Computed values

TASK run on interstitial oxygen near the interface between amorphous Hf₀.₅Zr₀.₅O₂ and the underlying amorphous SiO₂, on the a-Hf₀.₅Zr₀.₅O₂ side, 5.8 Å from interface 2, bonds: 2 O at charge +2, 1 Hf and 2 Zr at charge -2 (remark: one site in one model; its depth differs with its charge; the same calculation in HSE06 missed its lab check) finished: U_eff = E(q+1) + E(q−1) − 2E(q) at q = +1 = 0.49 eV, U_eff = E(q+1) + E(q−1) − 2E(q) at q = 0 = 0.52 eV
rev-vdW-DF2//r2SCAN+rVV10 run on otherwise clean Ge(001)-2×1, reaction SiH2* → SiH* + H* (decomposition of an adsorbed fragment; the group's H moves to a surface Ge atom that is bonded to its site) bridging neighbouring atoms of two dimers in one row (Ge and Sn), 2.56 nm² cell (remark: r2SCAN+rVV10 missed its lab check on barriers; the surface rearranged as it relaxed) finished: kinetic barrier, largest minimum-to-TS energy rise = 0.83 eV